{"compound": "dissociative electron attachment to gas-phase TaCl4(OAc) forming OAc⁻ and TaCl4", "method": "ωB97M-V//ωB97X-D3(BJ)", "remark": "not checked against measurements", "thermochemical threshold energy at 0 K [eV]": 1.09}
{"compound": "Ru–Pt pair (neutral atoms, isolated)", "system": "different orbitals for different spins, lowest state found", "method": "scalar-relativistic LDA", "remark": "unlike r2SCAN's", "net number of unpaired spins (0.6 Å apart)": 2, "net number of unpaired spins (1.3 Å apart)": 0.00, "net number of unpaired spins (1.4 Å apart)": 0.00, "net number of unpaired spins (1.8 Å apart)": 2}